Computed values

PBEsol+U+V (U and V by linear response) run on SrLaFeMoO6 (space group P2_1/m, monoclinic), element: Mo finished: band gap calculated with PBEsol+U+V = 1.26 eV